{"formula": "Rh(CH₂CHCHCH₂)(ads) → Rh(CH₂CHCHCH)(ads) + H(ads) on the Rh(100) surface", "xc": "harmonic transition-state theory on rev-vdW-DF2", "remark": "this method missed its lab check on barriers", "log10 of the forward rate constant in s⁻¹ at 200 °C": 9.4, "log10 of the forward rate constant in s⁻¹ at 300 °C": 10.1, "log10 of the forward rate constant in s⁻¹ at 400 °C": 10.5, "log10 of the reverse reaction rate per site in s⁻¹ at unit coverages and 300 °C": 8.0}
{"formula": "the reaction Ru(dmbd)(CO)3* → Ru(CO)3* + dmbd* on Al-terminated RuAl(100) precovered with 6.2 CH3 per nm²", "case": "1.61 nm² cell, dmbd: 2,3-dimethylbutadiene", "xc": "RPBE//rev-vdW-DF2", "remark": "a lower path may have been missed; DFT didn't follow the whole path", "transition-state energy relative to the gas-phase reactant [eV]": 2.96}
{"formula": "bixbyite indium oxide", "sg": "Ia3̄", "case": "Sc-for-In substitution adjacent to a vacant In site, in the lowest form on its migration path", "xc": "r2SCAN meta-GGA", "remark": "a rival form or path lies close; an unsure charge correction; not checked against measurements", "relaxation volume (charge state -3, electron reservoir at the VBM) [Å3]": 5.7, "relaxation volume of the defect with charge -3, electron chemical potential at the CBM [Å3]": -10.5}
{"formula": "amorphous In-Ga oxide (In:Ga = 1:5)", "case": "O atom (bonded to 3 Ga; 3.00 Å from the defect) at an O vacancy holding two H (charge +2; as one H on metal and a hydroxyl; the missing O was bonded to 3 Ga; nearest metals Ga at 1.9 Å, Ga at 2.2 Å, Ga at 2.3 Å, In at 3.5 Å and Ga at 3.7 Å)", "xc": "r2SCAN meta-GGA", "remark": "not checked against measurements; a learned potential made the glass; without the cell's charged background, about 0.2 eV higher per unit of positive charge; with the core hole its sign may differ", "initial-state O 1s core-level binding energy shift relative to the O average in the defect-free film [eV]": 0.18, "initial-state contribution to the O 1s binding energy shift, referenced to the same atom with no defect present [eV]": 0.03}
{"formula": "CH₂CCHC(CH₂)OH on (010)-oriented NiSi with a mixed Ni/Si terminating layer (crystal axes chosen so that b < a < c)", "xc": "r2SCAN+rVV10//rev-vdW-DF2", "remark": "the same calculation in rev-vdW-DF2 missed its lab check", "ΔE_ads (negative for stable adsorption) [eV]": -3.99, "ΔE_form with CH₄, H₂O and H₂ gases as the energy reference [eV]": 4.63}
{"formula": "near-interface V_Si in the ZrO₂/SiO₂/Si(001) gate stack", "case": "1.7 Å into the Si from interface 1, the upper (001) face of Si against SiO2, at a site bonded to 4 Si", "xc": "TASK", "remark": "one site in one model; shallow levels aren't counted; a nearby site is lower; a lower state of another sort isn't counted; the defect moves or rebonds away from this site; includes a wider rearrangement of the stack", "energetically favored charge state with E_F at the VBM of silicon [e]": 1, "stable charge state with the Fermi level at the conduction band minimum of Si [e]": -1}
{"formula": "diffusion of the interstitial H along the coincidence interface of Si-terminated NiSi2(111) with N-terminated TiN(111)", "case": "matched at 7:12 surface cells, rotated by 10.9°, TiN strained by -2.8% and -2.8%", "xc": "RPBE", "remark": "the same calculation in r2SCAN missed its lab check; an idealized interface", "energy barrier to migration along [1̄01] [eV]": 0.78, "energy barrier to migration along [12̄1] [eV]": 0.78, "lowest-direction migration energy relative to bulk [eV]": 0.61, "migration barrier in the easiest direction minus the bulk's, plus the segregation energy [eV]": -1.01}
{"formula": "O vacancy in the near-interface region of amorphous HfO₂ on a single WSe₂ layer", "case": "5.2 Å into the amorphous HfO2 from interface 1, at a site bonded to 4 Hf", "xc": "HSE06+D3(BJ)", "remark": "one site in one model; shallow levels aren't counted; a nearby site is lower; a lower state of another sort isn't counted; a lower structure may be missing", "lowest-energy charge state when the Fermi level lies at the monolayer WSe₂ valence-band edge [e]": 2, "most stable charge state for E_F at the CBM of single-layer WSe₂ [e]": 0.00}
{"formula": "heavily bismuth-doped β-Ga₂O₃ (C2/m) with dopants occupying 4.17% of the gallium sites (1.6×10²¹ atoms/cm³)", "case": "periodic array of neutral dopants, site beside 6 O, at the undoped r2SCAN lattice, site symmetry m, no spin-orbit coupling", "xc": "HSE06 on r2SCAN geometries", "remark": "not checked against measurements", "ratio of doped to pristine conduction band velocity where E_F would lie with one electron per dopant, corrected for the array's zone folding": 0.95, "fraction of spectral weight remaining in the unfolded conduction band at the one-electron-per-dopant filling level [%]": 86, "Bi character of the conduction band at the Fermi level corresponding to one electron per dopant [%]": 2.4, "contribution of the replaced host atom to the conduction band before doping, at the Fermi level for one electron per dopant [%]": 2.1}
{"formula": "B transport along the Σ7 symmetric tilt grain boundary of fcc Ir (boundary plane (321), tilt axis [1̄11])", "xc": "RPBE", "remark": "the same calculation in r2SCAN missed its lab check", "relative energy of substitutional B, referenced to the most stable B state there [eV]": 0.93, "excess energy of B on an interstitial site over the most favorable B configuration there [eV]": 0.00}
{"formula": "titanium-doped R3m InGaZnO₄ with a dopant concentration of 3.1×10²¹ cm⁻³ (25% of the zinc sites)", "case": "crystal with Ga and Zn in separate layers, periodic array of neutral dopants, at the undoped r2SCAN lattice, site symmetry m, no spin-orbit coupling", "xc": "LAK on r2SCAN geometries", "remark": "not checked against measurements; another form is close in energy, and other methods may prefer it", "rms electron–defect scattering matrix element of the dopant multiplied by supercell volume Ω, for q = 1.12 Å⁻¹ at 2.69 eV from the conduction band edge [eV Å³]": 4}
{"formula": "4H-silicon carbide", "case": "B-for-C substitution adjacent to a Ga-for-Si substitution, 4H polytype, charge 0, on the C site with 4 Si at 1.89 Å and the Si site with 4 C at 1.89 to 1.90 Å", "xc": "r2SCAN meta-GGA", "⟨q_Bader⟩ over 3 Si atoms at 2.4 Å from the defect centre [e]": 2.63, "⟨q_Bader⟩ over 3 C atoms at 2.5 Å from the defect centre [e]": -2.47, "⟨q_Bader⟩ over 2 Si atoms at 3.3 Å from the defect centre [e]": 2.79, "⟨q_Bader⟩ over 2 Si atoms at 3.7 Å from the defect centre [e]": 2.78, "⟨q_Bader⟩ over 3 C atoms at 3.9 Å from the defect centre [e]": -2.70, "⟨q_Bader⟩ over 2 Si atoms at 3.9 Å from the defect centre [e]": 2.75}
{"formula": "rutile TiO2", "sg": "P42/mnm", "case": "W on Ti's site, charge 0, spin 1, about Cs symmetry, nucleus: O with 1 W at 1.94 Å and 2 Ti at 1.96 to 2.06 Å, 2.06 Å from the atom with the most spin", "xc": "HSE06 hybrid DFT", "p-projected spin magnetization within the atom's PAW sphere [electrons]": -0.013}
{"formula": "SiI₂OCH(CH₃)₂ on the Si/Ti-terminated C54 TiSi₂(131) surface (a < b < c setting)", "xc": "r2SCAN+rVV10//rev-vdW-DF2", "remark": "the same calculation in rev-vdW-DF2 missed its lab check; some starts fell apart, so it may be short-lived", "E_f vs. CH₄(g), H₂O(g), SiH₄(g), HI(g) and H₂(g) [eV]": -2.70}
{"formula": "Si adatom on Mo(110) precovered with 11.4 Si atoms per nm²", "case": "1.75 nm² cell", "xc": "rev-vdW-DF2", "q_Bader(ads) [e]": 0.02, "ΔΦ_ads [eV]": -0.11, "highest harmonic wavenumber of the adsorbate [1/cm]": 300}
{"formula": "cubic scandium oxide", "case": "oxygen–scandium divacancy, charge -3, on the Sc site with 6 O at 2.12 Å, atom: O with 3 Sc at 1.97 to 2.08 Å, 2.4 Å from the defect", "xc": "PBEsol ΔSCF on r2SCAN geometries", "remark": "such values missed their lab check", "O 1s core-level shift relative to the perfect crystal [eV]": -1.34}
{"formula": "Si(110), with one H on each top Si atom, then modified (added HF: 0.8 per nm²)", "case": "recoil ejection of F from the surface, kick along the outward normal to the F atom, which has 1 F-Si bond to the surface and is outermost, 1.25 nm² cell at 0 K", "xc": "PBEsol on r2SCAN geometries", "remark": "the same calculation in r2SCAN missed its lab check on differences between elements' cohesive energies", "single-point removal energy of neutral F with no geometry optimization [eV]": 6.42}
{"formula": "silicon–carbon bond rupture by HF together with a second HF in water for the Si(OH)₂F–CH₃ cluster representing a low-k organosilicate", "case": "3 further explicit waters, etchant at 1 mol/L, its parts already together, an alternative to the lowest path found, associative path", "xc": "PBE0-D3(BJ)/SMD//B3LYP-D4", "remark": "this method missed its lab check", "Gibbs free energy of activation ΔG‡ at 25 °C for the greatest climb from the reactants or any previously reached minimum [kJ/mol]": 151.8}
{"formula": "corundum (alumina)", "case": "Y-for-Al substitution adjacent to an O interstitial, charge +1, spin 1/2, about C1 symmetry, nucleus: Y with 10 O at 2.02 to 3.05 Å, part of the defect, 2.45 Å from the atom with the most spin", "xc": "DD-PBE0 on HSE06 geometries", "remark": "the isotropic part lacks core polarization", "⁸⁹Y isotropic hyperfine coupling constant [MHz]": 5.75, "anisotropic ⁸⁹Y hyperfine parameter b (A∥ = a + 2b) [MHz]": 0.29}
{"formula": "zinc-blende GaAs", "sg": "F-43m", "case": "S on As's site next to a vacancy of Ga, charge -1, spin 1/2, about Cs symmetry, nucleus: As with 3 Ga at 2.43 to 2.47 Å, with the most spin, mean of 2 alike", "xc": "PBEsol on HSE06 geometries", "remark": "the isotropic part lacks core polarization; in a test radical the isotropic part was over 25% off the all-electron value", "isotropic hyperfine coupling to arsenic-75 [MHz]": 277, "⁷⁵As anisotropic HFCC (A∥ − A_iso)/2 [MHz]": 61.5}
{"formula": "Mg adatom on free-standing monolayer 2H-MoSe₂", "xc": "rev-vdW-DF2", "preferred charge state when the Fermi level lies at the middle of the band gap [e]": 0.00}
{"formula": "elementary step Si₂H₆* → SiH₃SiH₂* + H* on O-covered Ru(101̄5) with 8.9 preadsorbed O atoms per nm²", "case": "1.35 nm² cell", "xc": "harmonic transition-state theory on optB88-vdW//rev-vdW-DF2", "remark": "the same calculation in rev-vdW-DF2 missed its lab check on clean surfaces' barriers; the search may have missed a lower arrangement of the layer; the barrier may be too low, as DFT didn't follow the whole path", "decadic logarithm of the reactive sticking coefficient at 300 °C in the absence of blocking by the layer": 0.0}
{"formula": "P at the Σ13 (510)[001] symmetric tilt grain boundary in fcc Cu", "case": "one solute atom per 0.98 nm²", "xc": "r2SCAN meta-GGA", "remark": "not checked against measurements", "solute segregation energy at the fracture surface, lowest-energy site of both surfaces, relative to a substitutional site in bulk Cu (negative means attraction to the surface) [eV]": -1.62}
{"formula": "HCOOH on an isolated h-BN monolayer (no support)", "case": "coverage 0.74 per nm², intact", "xc": "ωB97M-V//r2SCAN+rVV10", "remark": "not checked against measurements", "binding energy to the surface (negative if bound) [eV]": -0.28}